Computed values

formula	case	theory	remark	result
amorphous phase of In-Ga-Zn-O with 2:1:1 cation stoichiometry	In atom (neighbours O at 2.05, 2.06, 2.13, 2.14 and 2.20 Å; nearest metal In at 3.20 Å; 2.44 Å from the defect) at interstitial H (charge +1; as a hydroxyl; nearest metals Ga at 2.3 Å, In at 2.4 Å, Ga at 2.5 Å, Ga at 2.8 Å and In at 3.0 Å)	r²SCAN	such values missed their lab check, which had only other elements; a learned potential made the glass; the sign means little, as η is near 1	quadrupole coupling C_Q of ¹¹⁵In 118 MHz; field-gradient asymmetry η 0.89
amorphous In-Ga-Zn oxide (In:Ga:Zn = 2:3:1)	In atom (bonded to 6 O; 2.52 Å from the defect) at an O vacancy (charge +2; the missing O was bonded to 2 In, 1 Ga and 1 Zn; nearest metals Ga at 1.7 Å, Zn at 2.1 Å, In at 2.4 Å, In at 2.5 Å and In at 3.5 Å)	HSE06 on r2SCAN geometries	such values missed their lab check, which had only other elements; a learned potential made the glass; includes a lasting rearrangement of the glass	quadrupole coupling C_Q of ¹¹⁵In 120 MHz
amorphous In-Ga-Zn oxide (In:Ga:Zn = 4:1:1)	In atom (bonded to 5 O; 3.60 Å from the defect) at interstitial H (charge -1; as H on metal; nearest metals In at 1.8 Å, In at 2.5 Å, In at 2.9 Å, Zn at 3.3 Å and Zn at 3.5 Å)	r²SCAN	such values missed their lab check, which had only other elements; a learned potential made the glass; usually not the lowest form at this charge; includes a lasting rearrangement of the glass	quadrupole coupling C_Q of ¹¹⁵In -282 MHz; field-gradient asymmetry η 0.61
a-InGaO (In:Ga = 3:1)	In atom (bonded to 5 O; 3.61 Å from the defect) at interstitial H (charge -1; as a hydroxyl; nearest metals In at 2.6 Å, In at 2.7 Å, In at 2.8 Å, In at 2.9 Å and In at 3.1 Å)	HSE06 on r2SCAN geometries	such values missed their lab check, which had only other elements; a learned potential made the glass; it may ionize in a larger cell; metals trap two of the electrons, and in HSE06 such forms are almost never as stable as charge +1; the sign means little, as η is near 1	quadrupole coupling C_Q of ¹¹⁵In 249 MHz
low-density a-InGaZnO4 (ρ = 4.75 g/cm³)	In atom (bonded to 6 O; 4.00 Å from the defect) at an O vacancy holding one H (charge -1; as H on metal; the missing O was bonded to 1 In, 1 Ga and 2 Zn; nearest metals Zn at 1.7 Å, Ga at 2.0 Å, Zn at 2.3 Å, In at 2.5 Å and Zn at 3.2 Å)	LAK on r2SCAN geometries	such values missed their lab check, which had only other elements; a learned potential made the glass; it may ionize in a larger cell; metals trap two of the electrons, and in HSE06 such forms are almost never as stable as charge +1	quadrupole coupling C_Q of ¹¹⁵In -202 MHz
amorphous phase of In-Ga-Zn-O with 3:1:2 cation stoichiometry	In atom (bonded to 5 O; to 6 O without the defect; 3.65 Å from the defect) at an O vacancy holding two H (charge 0; as two H on metals; the missing O was bonded to 4 In; nearest metals In at 1.9 Å, In at 2.2 Å, In at 2.4 Å, In at 2.4 Å and Ga at 3.4 Å)	LAK on r2SCAN geometries	such values missed their lab check, which had only other elements; a learned potential made the glass	quadrupole coupling C_Q of ¹¹⁵In 107 MHz
amorphous In-Ga-Zn oxide (In:Ga:Zn = 3:2:1)	In atom (neighbours O at 2.14, 2.14, 2.19, 2.20 and 2.31 Å; H at 1.86 Å; nearest metal Ga at 3.01 Å; 1.86 Å from the defect) at an O vacancy holding one H (charge +1; as H on metal; the missing O was bonded to 3 In and 1 Ga; nearest metals Ga at 2.1 Å, In at 2.2 Å, In at 2.3 Å, In at 2.6 Å and Zn at 3.6 Å)	HSE06 on r2SCAN geometries	such values missed their lab check, which had only other elements; a learned potential made the glass	quadrupole coupling C_Q of ¹¹⁵In 197 MHz; field-gradient asymmetry η 0.50
amorphous phase of In-Ga-Zn-O with 5:1:3 cation stoichiometry	In atom (bonded to 4 O; 3.60 Å from the defect) at an O vacancy holding one H (charge +1; as H on metal; the missing O was bonded to 1 Ga and 2 Zn; nearest metals Ga at 1.8 Å, Zn at 2.0 Å, Zn at 2.3 Å, Zn at 2.9 Å and Zn at 3.2 Å)	r²SCAN	such values missed their lab check, which had only other elements; a learned potential made the glass	quadrupole coupling C_Q of ¹¹⁵In -296 MHz; field-gradient asymmetry η 0.58